[r²SCAN] Sc5GeTe4 (100) [I4/m, No. 87], 4.6 Å film: work function = 3.5 eV
[r²SCAN] YSc3Al2N6 [C2/m], neutral Y-on-Sc antisite (site 2 of 2), 36-atom cell, from the pure elements: formation enthalpy = 0.9 eV
[GGA-PBEsol] Zn2Pd5Si (100) [Pbam, No. 55], 5.4 Å film: theoretical bandgap energy = 0.0 eV
[GW (G0W0@PBEsol)] OI-HfO2: theoretical bandgap energy = 5.8 eV; vs observed: HfO2 (phase not stated): band gap 5.9 eV
[r²SCAN] Y5CaSe6 [C2/m, No. 12]: minimum nearest-neighbour distance = 2.882 angstrom
[HSE12] NbTaN2 (10-10) [P-62m, No. 189], 10.3 Å film: work function = 4.6 eV
[r²SCAN] ZrHfCSb [P-3m1, No. 164], neutral Hf vacancy defect, 32-atom cell, from the pure elements: formation enthalpy = 3.6 eV
[GGA-PBEsol] Ni2Ir5Fe2 (001) [C2/m, No. 12], 11.1 Å film (remark: not the ground state): density of states within about 0.2 eV of the Fermi energy = 1.226 states/eV per atom, DOS spin polarization near EF = -0.32 %, largest on-site spin moment = 2.871 μB